First-principles data

r²SCAN+rVV10 run on Ti2CoAl3 (P4/mmm) finished: calculated band-gap energy = 0.00 eV
DFT-LDA run on tetragonal KO4Cl (I-42m, No. 121) finished: formation enthalpy = -0.98 eV/atom; vs experiment: KO4Cl (Pnma): formation enthalpy -103.8 kcal/mol (298 K)
HSE06 hybrid DFT run on rhombohedral Mg2Cu3S4Te (R3m, No. 160), +3% uniaxial deformation along [0001], cell otherwise fixed finished: calculated band-gap energy = 0.00 eV
DFT (PBEsol) run on rhombohedral Ge5SSe3Te (R3m, No. 160) (remark: doubtful: it relaxed to a cell whose proportions differ from the given one's by over 8%) finished: mean atomic volume = 22.2 Å³ per atom